Simulation summary

formula	space group	case	theory	remark	log₁₀ D (D in m²/s) at 100 °C	log₁₀ D (D in m²/s) at 400 °C	log₁₀ D (D in m²/s) at 800 °C	activation energy for diffusion from the Arrhenius slope at 400 °C [eV]	base-10 logarithm of the Arrhenius prefactor for diffusion in m²/s at 400 °C
Al₂Cu	I4/mcm	diffusion of interstitial O, slowest diffusion direction, parallel to the (001) plane	PBEsol + harmonic transition-state theory on rescaled r2SCAN geometries and vibrations	not checked against measurements	-30.6	-19.4	-14.2	1.86	-5.5